1. CaMgMo2O8 (space group P422): HSE06 (remark: doubtful: the cell and its end members may not have kept one structure) mixing energy relative to CaMoO$_4$ and MgMoO$_4$ in the P4/nbm structure 22.60 meV per atom